Simulation summary

- Rb2TeBr5Cl (I4mm): MACE-MPA-0 (machine-learned potential) volume 37.6 Å³/atom
- CoB, thin film exposing the (010) face, ≈11 Å thick, B → P substitution at the outermost B sites: GGA-PBE work function 5.08 eV
- rhombohedral MoSe2: GGA-PBE theoretical smallest direct gap 1.335 eV; vs observed: MoSe2 (P63/mmc): smallest direct gap = 1.42 eV (bulk)
- Hf2GeSi3(1 0 0) surface (C2), slab thickness = 6.6 Å: GGA-PBE density of states within about 0.2 eV of the Fermi level 0.522 states/eV per atom
- antifluorite Ir2P, substitutional Se impurity at the P site, 1/8 substitution: GGA-PBEsol density of states within about 0.4 eV of the Fermi level 0.338 states/eV per atom
- Si(1 1 0) surface (C2/m), H-terminated 10.2 Å slab: HSE06@PBE ionization energy 5.23 eV
- alpha-quartz SiO2(0001) surface, slab thickness = 7.3 Å: HSE06@PBE electron affinity 4.34 eV; vs observed: SiO2 (phase not stated): electron affinity = 0.9 eV
- MoGaAs (Fmm2), substitutional Sb impurity at the As site, biaxial ε_∥ = +0.8% on (110), 20% Sb: rev-vdW-DF2 density of states within about 0.4 eV of the Fermi level 0.280 states/eV per atom
- Ge3SSeTe (P3m1), (11-20) surface, 7.9 Å film: r²SCAN ionization energy 5.11 eV
- In2Ga3As4Sb (R3m), (11-20) surface, 6.3 Å film: r²SCAN electron affinity 4.54 eV
- 4H-ZnS (P63mc), (11-20) surface, 7.7 Å film: HSE06@PBE theoretical smallest direct gap 3.691 eV; vs observed: bulk ZnS (4H, P63mc): band gap = 3.85 eV
- Pd2Au3Sb2Si3 (P2/m): GGA-PBE (remark: doubtful: it includes the strain energy of another functional's geometry) formation energy -0.01 eV/atom
- R8 Ge(11-20) surface, H-terminated 16.0 Å slab: GGA-PBEsol (remark: doubtful) work function 4.07 eV
- CsI, (001) film, about 12 Å thick, with K for the outermost Cs: rSCAN ionization energy 5.96 eV
- InSe (R3m), free-standing 2D crystal, 3L: LDA (remark: doubtful) ionization energy 5.56 eV
- GeSi3C3Sn (P3m1): optB88-vdW density of states within about 0.2 eV of the Fermi level 0.154 states/eV per atom
- CrB2, thin film exposing the (11-20) face, ~7 Å thick: GGA-PBE density of states within about 0.2 eV of the Fermi level 0.687 states/eV per atom, largest spin moment on one atom 0.000 μB
- Lu2Al2GeSi(1 0 0) surface (Imm2), slab thickness = 7.9 Å: GGA-PBE work function 3.53 eV
- KMgNiO6I (P312), (11-20) surface, 5.2 Å film: r²SCAN electron affinity 5.69 eV
- MoTe2 (P21/m), free-standing 2D crystal, 1-layer-thick film: r2SCAN+D3(BJ) mean distance to the nearest neighbour 2.733 Å, height between the outermost atoms 4.105 Å, lattice constant a 3.458 Å, lattice constant b 6.327 Å
- Mn2ZnS3(0 0 1) surface (Immm), slab thickness = 16.0 Å: HSE03 (remark: not the ground state) largest spin moment on one atom 4.331 μB
- Pt2GeSi(0 0 1) surface (P21), slab thickness = 10.9 Å: GGA-PBEsol density of states within about 0.2 eV of the Fermi level 0.381 states/eV per atom
- Mg4CdZnO6 (P-3m1): HSE03 theoretical widest gap near the Fermi level 3.578 eV, theoretical gap between filled and empty levels 3.578 eV
- Li2O(1 1 1) surface (Fm-3m), slab thickness = 15.9 Å: PBE+D3(BJ) electron affinity 0.95 eV